First-principles data

| Formula | Case | Method | Remark | Ec,int from the path's maximum slope, forward direction [MV/cm] | Intrinsic coercive field from max. dE/dP along the path, backward switching [MV/cm] |
|---|---|---|---|---|---|
| polar orthorhombic (Pca21) ZrO2 with Ba on 3.12% of the cation sites and Mo on 3.12% of the cation sites | stress-free, one quasi-random Zr30BaMoO64 cell, uniform polarization reversal with oxygen crossing the cation planes, through Pbcm | r2SCAN+rVV10 | this method missed its lab check; real films switch at far lower fields | 13.1 | 14.3 |
| polar orthorhombic Hf0.5Zr0.5O2 with Sn substituting for 6.25% of the cations | biaxially strained (+2%) (001) film, single Hf15Zr15Sn2O64 SQS, coherent polarization reversal, O-crossing path through Pbcm (cation planes traversed) | r2SCAN+rVV10 | this method missed its lab check; real films switch at far lower fields | 15.0 | 15.1 |
| Ca-Hf co-doped wurtzite AlN with 8.33% Ca and 8.33% Hf on the cation sites | ε = -2% (biaxial), (0001) film, Al40Ca4Hf4N48 SQS supercell, collective wurtzite-to-wurtzite inversion via the layered-hexagonal geometry | r2SCAN+rVV10 | this method missed its lab check; real films switch at far lower fields | 41.1 | 39.3 |
| polar Pca2₁ ZrO2 with cation-site fractions of 6.25% Mg and 12.5% Nb | zero external stress, single Zr26Nb4Mg2O64 SQS cell, concerted ferroelectric switching by O migration across the cation layers via Pbcm | DFT-LDA | the same calculation in r2SCAN+rVV10 missed its lab check; real films switch at far lower fields | 14.1 | 15.2 |
| polar Pca2₁ Hf0.5Zr0.5O2 with cation-site fractions of 6.25% Mg and 12.5% Nb | zero stress, single Hf13Zr13Nb4Mg2O64 SQS, homogeneous polarization switching via the tetragonal phase | DFT-LDA | the same calculation in r2SCAN+rVV10 missed its lab check; the tetragonal structure is distorted; real films switch at far lower fields | 9.6 | 13.2 |
| polar orthorhombic Hf0.25Zr0.75O2 with Si substituting for 6.25% of the cations | stress-free cell, one SQS of composition Zr23Hf7Si2O64, uniform +P to -P reversal, polar ↔ spacer layers | DFT-LDA | the same calculation in r2SCAN+rVV10 missed its lab check; a more distorted form of the stress-free polar phase is lower; real films switch at far lower fields | 6.8 | 10.3 |
| Gd-doped polar orthorhombic HfO2 (Pca2₁) with Gd on 6.25% of cation sites and charge-compensating vacancies on 1.56% of O sites | uniform switching with polar-spacer interchange, (001) film, ε_biax = -1%, one quasirandom Hf30Gd2O63 cell | r2SCAN+rVV10 | this method missed its lab check; real films switch at far lower fields | 15.0 | 10.1 |
| Sr-Zr co-doped wurtzite AlN with 4.17% Sr and 4.17% Zr on the cation sites | zero stress, single Al44Sr2Zr2N48 SQS, homogeneous polarization switching via the nonpolar h-BN-like phase | DFT (PBEsol) | the same calculation in r2SCAN+rVV10 missed its lab check; real films switch at far lower fields | 25.2 | 24.9 |
| Er-doped polar orthorhombic HfO2 (Pca2₁) with Er on 6.25% of cation sites and charge-compensating vacancies on 1.56% of O sites | uniform switching with polar-spacer interchange, (001) film, ε_biax = -2%, one quasirandom Hf30Er2O63 cell | r2SCAN+rVV10 | this method missed its lab check; real films switch at far lower fields | 15.0 | 12.1 |
| polar orthorhombic HfO2 with Ce substituting for 12.5% of the cations | uniform switching with polar-spacer interchange, (111) film, ε_biax = +2%, one quasirandom Hf28Ce4O64 cell | r2SCAN+rVV10 | this method missed its lab check; another path to the same state is lower; real films switch at far lower fields | 12.7 | 11.9 |
| polar Pca2₁ ZrO2 with cation-site fractions of 3.12% Si and 3.12% Ti | stress-free cell, one SQS of composition Zr30SiTiO64, uniform +P to -P reversal, polar ↔ spacer layers | r2SCAN+rVV10 | this method missed its lab check; the polar phase is strongly distorted; the path passes a structure below both polar states; real films switch at far lower fields | 3.5 | 3.7 |
| polar orthorhombic (Pca21) ZrO2 with Sr on 3.12% of the cation sites and Mo on 3.12% of the cation sites | stress-free, one quasi-random Zr30SrMoO64 cell, uniform polarization reversal through the tetragonal structure | r2SCAN meta-GGA | the same calculation in r2SCAN+rVV10 missed its lab check; real films switch at far lower fields | 6.8 | 6.3 |
| Mg-Zr co-doped wurtzite GaN with 16.7% Mg and 16.7% Zr on the cation sites | ε = +2% (biaxial), (0001) film, Ga32Mg8Zr8N48 SQS supercell, collective wurtzite-to-wurtzite inversion via the layered-hexagonal geometry | r2SCAN+rVV10 | this method missed its lab check; real films switch at far lower fields | 20.8 | 20.7 |
| Y-doped polar orthorhombic HfO2 (Pca2₁) with Y on 6.25% of cation sites and charge-compensating vacancies on 1.56% of O sites | uniform switching with polar-spacer interchange, (001) film, ε_biax = -1%, one quasirandom Hf30Y2O63 cell | DFT (PBEsol) | the same calculation in r2SCAN+rVV10 missed its lab check; real films switch at far lower fields | 13.9 | 10.4 |
| polar orthorhombic (space group No. 29) Hf0.5Zr0.5O2 co-substituted with Al (3.12% of cation sites) and Sc (3.12% of cation sites) plus compensating O-site vacancies (1.56% of O sites) | zero external stress, single Hf15Zr15AlScO63 SQS cell, concerted ferroelectric switching by O migration across the cation layers via Pbcm | DFT-LDA | the same calculation in r2SCAN+rVV10 missed its lab check; real films switch at far lower fields | 14.6 | 14.6 |
| polar orthorhombic (Pca21) ZrO2 with Al on 12.5% of the cation sites and compensating vacancies on 3.12% of the O sites, with the dopants filling adjacent cation planes in turn, normal to the polar phase's b axis | stress-free, Zr28Al4O62 cell, uniform polarization reversal with oxygen crossing the cation planes, through Pbcm | r2SCAN meta-GGA | the same calculation in r2SCAN+rVV10 missed its lab check; the polar phase is strongly distorted; includes an atom's hop to another site; real films switch at far lower fields | 17.3 | 18.8 |
| wurtzite AlN with Zn on 16.7% of the cation sites and Hf on 16.7% of the cation sites | (0001) film at -1% biaxial strain, one quasi-random Al32Zn8Hf8N48 cell, uniform polarization reversal through the layered hexagonal structure | DFT (PBEsol) | the same calculation in r2SCAN+rVV10 missed its lab check; real films switch at far lower fields | 29.3 | 29.3 |
| polar orthorhombic (Pca21) Hf0.5Zr0.5O2 with N on 3.12% of the anion sites and F on 3.12% of the anion sites | stress-free, one quasi-random Hf16Zr16O60N2F2 cell, uniform polarization reversal with oxygen crossing the cation planes, through Pbcm | r2SCAN meta-GGA | the same calculation in r2SCAN+rVV10 missed its lab check; real films switch at far lower fields | 18.0 | 17.5 |
| wurtzite Al0.67Sc0.33N with Hf on 8.33% of the cation sites and C on 8.33% of the anion sites | stress-free, one quasi-random Al28Sc16Hf4C4N44 cell, uniform polarization reversal through the layered hexagonal structure | DFT-LDA | the same calculation in r2SCAN+rVV10 missed its lab check; real films switch at far lower fields | 6.1 | 4.2 |
| Cd-substituted wurtzite ZnO (8.33% cation-site substitution) | ε = +2% (biaxial), (0001) film, Zn44Cd4O48 SQS supercell, collective wurtzite-to-wurtzite inversion via the layered-hexagonal geometry | r2SCAN meta-GGA | the same calculation in r2SCAN+rVV10 missed its lab check; real films switch at far lower fields | 18.8 | 18.7 |
| polar Pca2₁ ZrO2 with cation-site fractions of 3.12% Mg and 3.12% Mo | zero stress, single Zr30MgMoO64 SQS, homogeneous polarization switching via the tetragonal phase | DFT-LDA | the same calculation in r2SCAN+rVV10 missed its lab check; real films switch at far lower fields | 9.0 | 8.7 |
| Be-Sn co-doped wurtzite GaN with 4.17% Be and 4.17% Sn on the cation sites | zero stress, single Ga44Be2Sn2N48 SQS, homogeneous polarization switching via the nonpolar h-BN-like phase | r2SCAN meta-GGA | the same calculation in r2SCAN+rVV10 missed its lab check; real films switch at far lower fields | 36.0 | 35.8 |
| polar Pca2₁ Hf0.5Zr0.5O2 with cation-site fractions of 6.25% Ba and 12.5% Ta | zero external stress, single Hf13Zr13Ta4Ba2O64 SQS cell, concerted ferroelectric switching by O migration across the cation layers via Pbcm | r2SCAN meta-GGA | the same calculation in r2SCAN+rVV10 missed its lab check; real films switch at far lower fields | 13.3 | 16.1 |
| Sc/Cl co-substituted polar orthorhombic ZrO2, Sc at 6.25% of the cation sublattice and Cl at 3.12% of the anion sublattice | zero stress, single Zr30Sc2O62Cl2 SQS, homogeneous polarization switching via the tetragonal phase | DFT (PBEsol) | the same calculation in r2SCAN+rVV10 missed its lab check; real films switch at far lower fields | 11.5 | 9.2 |